Computed values

With rev-vdW-DF2, we obtain for Al(N(CH3)2)3 adsorbed on Al-terminated D023-ZrAl3(110) a ΔE_ZPE,ads of 0.04 eV, a net atoms-in-molecules (AIM) charge of the adsorbate of -0.96 e, an adsorption-induced work function change at a coverage of one adsorbate per 2.45 nm² of -0.38 eV and a highest-frequency harmonic mode of the adsorbate of 3012 cm⁻¹.